Computed values

1. hexagonal InYLa in P6_3/mmc: DFT (r2SCAN) 11 component of the elastic stiffness tensor in Voigt notation 87.1 GPa, 12 component of the elastic stiffness tensor in Voigt notation 46.7 GPa, 13 component of the elastic stiffness tensor in Voigt notation 24.5 GPa, 33 component of the elastic stiffness tensor in Voigt notation 68.9 GPa, 44 component of the elastic stiffness tensor in Voigt notation 33.7 GPa
2. monoclinic RhNi2Ca4C5 in C2/m: DFT (r2SCAN) interband ε_2 at 3 eV 7.7, interband ε_2 at 5 eV 3.9
3. triclinic C8H7IO2Ru in P-1: r²SCAN+rVV10 per-atom electron population of the occupied O(2p) states 4.4, VBM-referenced center of mass of the occupied O 2p partial DOS -6.50 eV, per-atom electron population of the occupied I(5p) states 5.4, VBM-referenced center of mass of the occupied I 5p partial DOS -1.09 eV
4. Li2PtGa2 in R-3m: DFT (r2SCAN) unscreened free-electron (Drude) plasma energy 7.10 eV, lowest bare plasma energy over all polarisations 5.61 eV, lowest plasmon frequency 14.77 eV, plasmonic quality factor −ε_1/ε_2 at 633 nm 0.57, α_s (opaque sample) 33 %, luminous transmittance of a 10 nm thick film 36 %
5. orthorhombic CoSbS3 in Pnma: DFT (r2SCAN) VBM-referenced center of mass of the occupied S 3p partial DOS -3.70 eV
6. NaPu3Br8 in R-3m: r²SCAN+rVV10 minimum sodium–bromine bond distance d_min 2.95 Å, minimum plutonium–bromine bond distance d_min 2.96 Å
7. tetragonal IrRhYGe2 in I-4m2: DFT (r2SCAN) Bader volume averaged over Y sites 15.3 Å^3, Bader volume averaged over Rh sites 18.2 Å^3, Bader volume averaged over Ir sites 21.3 Å^3, Bader volume averaged over Ge sites 16.2 Å^3
8. orthorhombic InZn2Sr in Pmma: DFT (r2SCAN) R(450 nm) 63 %, R(550 nm) 64 %, R(633 nm) 63 %, R(650 nm) 63 %
9. monoclinic HgAgTlS2 in C2/m: r²SCAN+rVV10 shifted to the HSE06 gap theoretical absorption threshold measured from the band-gap energy 0.29 eV, direct absorption onset at α = 10 μm⁻¹ 2.11 eV, α_direct at λ = 589 nm 9.9 per μm, η_max of an ideal 0.5 μm thick solar cell (direct transitions only) 23.8 %
10. monoclinic Nb2Te6I in P2_1/c: r²SCAN+rVV10 shifted to the HSE06 gap static refractive index n(0) 3.78, high-frequency dielectric constant 14.3, refractive index at 589 nm 4.02, birefringence Δn at long wavelengths 0.530, optical anisotropy Δn (589 nm) 0.549, direct absorption onset at α = 1 μm⁻¹ 1.11 eV
11. monoclinic Y6Te2Se in C2/m: r²SCAN+rVV10 interband ε_2 at 3 eV 6.7, interband ε_2 at 5 eV 7.2
12. tetragonal RuNiSc2 in P4/mmm: DFT (r2SCAN) G-modulus 65.1 GPa, Young's modulus of elasticity 168 GPa, transverse contraction ratio 0.29, theoretical density 6.51 g/cm^3, hydrostatic bulk modulus 136 GPa, universal anisotropy factor A_U 0.08